* Ta2Rh5Ge [Pbam]: revTPSS theoretical density 13.65 g/cm3, D(EF) 0.70 per eV per atom
* MgZnSi2P4 [No. 82]: DFT-r2SCAN theoretical density 2.81 g/cm3, formation energy with respect to competing phases 16 meV/atom, atomization energy per atom 3.71 eV/atom
* orthorhombic CaHfO3 [No. 62]: G₀W₀@r²SCAN (with r²SCAN's spin-orbit coupling added) minimum vertical band gap from one-shot GW with spin-orbit coupling 6.81 eV, smallest vertical gap minus band gap by single-shot GW including spin-orbit effects 0.00 eV
* Hf35Ag [P-6m2], no spin: DFT-r2SCAN E_f 0.01 eV/atom
* WMo [Cmmm]: DFT-PBEsol average vacancy-set energy 3.25 eV
* perovskite LuCrO3: r²SCAN+U (on a learned potential's structures, which DFT didn't relax again where its forces were small, with any size correction from that potential's own relaxations) (remark: here with no correction for the supercell's size) oxygen vacancy migration energy for three-dimensional diffusion 1.24 eV
* niobium gallium germanide NbGaGe [No. 43], (100) face: DFT-r2SCAN r2SCAN molecular adsorption energy of H2 -0.42 eV
* Cu24Ti3Mo4TcSe32 [No. 121]: DFT-r2SCAN highest magnetic moment on any atom 0.94 μB, magnetisation μ0M 0.02 T, unsigned degree of spin polarisation at EF 99 %, energy change from FM to the most stable non-FM ordering 14 meV per magnetic atom
* gadolinium scandium oxide Gd3ScO6 [No. 36]: DFT-r2SCAN (remark: the magnetic order is undecided) magnetic moment per atom 0.00 Bohr magnetons per atom
* Fe5Ni3 intermetallic [No. 65]: DFT-r2SCAN E_f -0.05 eV/atom
* Sc4SiTe3 [No. 194]: DFT-r2SCAN magnetic moment per atom 0.00 Bohr magnetons per atom
* palladium gallium telluride Pd8Ga2Te [No. 123], (113) face: DFT-r2SCAN vacuum work function 4.71 eV
* SrAg5 intermetallic [No. 191], H interstitial: DFT-r2SCAN E_bind (single H interstitial) -0.19 eV, volume occupied by a single inserted H atom 1.6 Å^3, change in total magnetization of the cell upon insertion of one H atom 0.00 μB
* manganese niobium sulfide MnNb3S6 [No. 182], (0001) face: RPBE ΔE_ads of undissociated CO2 at the RPBE level -0.20 eV
* gallium molybdenum oxide Ga2MoO6 [No. 136]: r²SCANh E_f -2.00 eV/atom
* HfTi3 [P63/mmc], (0001) surface: DFT-r2SCAN vacuum work function 4.43 eV
* cesium copper sulfide CsCu5S3 [No. 51]: r²SCAN+rVV10 bulk modulus B0 47 GPa
* AgAsSe3F6 [No. 12]: DFT-HSE06 calculated smallest valence-to-conduction band separation at the same k-point 2.77 eV, calculated band gap in the presence of spin-orbit coupling 2.72 eV
* barium tin sulfide BaSn3S4 [No. 11]: HSE06+D3 magnetic moment per atom 0.00 Bohr magnetons per atom
* Sr4Hf3GeO12 [P-1], (001) surface: DFT-r2SCAN γ_surf 1.28 J/m2
* MgCdSn2(SO4)6 [No. 146]: r²SCANh E_f -1.62 eV/atom
* CdZn4Te5 [I-4]: DFT-r2SCAN shear modulus of elasticity 22 GPa, modulus of elasticity 58 GPa
* bismuth copper iron oxide Bi2CuFeO6 [No. 14]: r²SCAN+U bulk modulus B0 169 GPa
* HgGa4P4Se(11-20) surface [No. 160]: r²SCAN+rVV10 ionization energy 5.52 eV